DFT results

Q: What does transition-state theory on r2SCAN+rVV10 with RPBE's prefactor give for a single Ti adatom on Ni(111) with both in-plane lattice constants reduced by 1.5% (remark: not checked against measurements)?
A: The surface-diffusion hop rate per path, lowest-barrier direction, 25 °C is 6.5e+10 s⁻¹ and the surface-diffusion hop rate per path, lowest-barrier direction, 100 °C is 1.4e+11 s⁻¹.

Q: What does one-shot HSE06 on r2SCAN+rVV10 orbitals and geometries give for a free-standing (101) slab of polar orthorhombic (Pca21) Hf0.5Zr0.5O2 with 8 cation layers (P ∥ c, alt. Hf/Zr planes, O swapped for NH on both sides, 3 per side per 37 Å²) (remark: not checked against measurements; it may have no barrier to the lower form; sensitive to the arrangement of H; only metastable; the k-mesh can miss a band edge)?
A: The ionization potential E_vac − E_VBM at the positively polarized surface is 4.35 eV, the depth of the conduction band minimum below the vacuum level of the positive polar face is 0.74 eV and the calculated Eg (counting any surface states) is 3.62 eV.

Q: What does rev-vdW-DF2//r2SCAN+rVV10 give for the reaction Ru(EtCp)2 → C14H17Ru* + H* (dissociative adsorption) on clean (111) surface of Ir (1.02 nm² supercell) (remark: r2SCAN+rVV10 missed its lab check on barriers; a lower path may exist; other bonds change too; the product has a lower form)?
A: The reverse activation barrier Ea(rev) is 0.61 eV.

Q: What does r2SCAN meta-GGA give for a Ga atom (bonded to 4 O; 3.96 Å from the defect) at an O vacancy (charge 0; the missing O was bonded to 2 Ga; nearest metals Ga at 1.7 Å, Ga at 1.7 Å, Zn at 2.7 Å, Ga at 2.9 Å and Zn at 3.1 Å) in non-crystalline In–Ga–Zn oxide with [In]:[Ga]:[Zn] = 1:4:1 (remark: such values missed their lab check; a learned potential made the glass)?
A: The ⁷¹Ga quadrupole coupling constant (C_Q) is 8.6 MHz and the EFG asymmetry parameter η is 0.71.

Q: What does HSE06 hybrid DFT give for Mg on Al's site next to Y on Al's site in wurtzite AlN [P63mc] (in its lowest form at each charge) (remark: not checked against measurements)?
A: The defect level E(0/-1) − Ev, hydrostatic strain with ΔV/V₀ = -1.5% is 0.978 eV, the defect level E(0/-1) − Ev, hydrostatic strain with ΔV/V₀ = +1.5% is 0.941 eV, the ε(0/-1) − E_VBM at -2% biaxial (001) strain is 1.153 eV, the ε(0/-1) − E_VBM at +2% biaxial (001) strain is 0.777 eV, the Fermi level above EV at which the stable charge state changes between 0 and -1, for the lowest-energy defect orientation at -1% strain under uniaxial stress along [100] is 1.001 eV and the Fermi level above EV at which the stable charge state changes between 0 and -1, for the lowest-energy defect orientation at +1% strain under uniaxial stress along [100] is 0.920 eV.

Q: What does HSE06 on r2SCAN+rVV10 geometries give for Si-doped layered hexagonal ZnO with charge-compensating cation vacancies (Si on 2.08%, vacancies on 2.08% of cation sites), layers held flat (zero pressure, one Zn46SiO48 SQS) (remark: this method missed its lab check)?
A: The calculated Eg (counting any defect levels) is 2.49 eV.

Task: estimate the ωB97M-V/SMD//B3LYP-D4 result for hydrolytic cleavage of the silicon–oxygen bond of the SiO2 model compound Si(OSiH3)3-OH facilitated by aqueous NH3 (associative pathway, 3 additional explicit waters, etchant concentration 1 mol/L) (remark: this method missed its lab check).
Answer: electronic energy of TS4 (Si–O bond cleavage) relative to the separated reactants -15.1 kJ/mol and electronic energy of the product complex relative to the isolated reactants -56.9 kJ/mol

Task: estimate the r2SCAN on HSE06 geometries result for Ca on Ga's site next to Cl on O's site in β-Ga2O3 [C2/m] (charge +1, spin 1/2, on the O site with 3 Ga at a mean 1.91 Å and the Ga site with 6 O at a mean 2.00 Å, about C1 symmetry).
Answer: summed spin population Σρ(Ca) 0.00 electrons, summed spin population Σρ(Cl) 0.00 electrons, summed spin population Σρ(Ga) -0.02 electrons and summed spin population Σρ(O) 1.02 electrons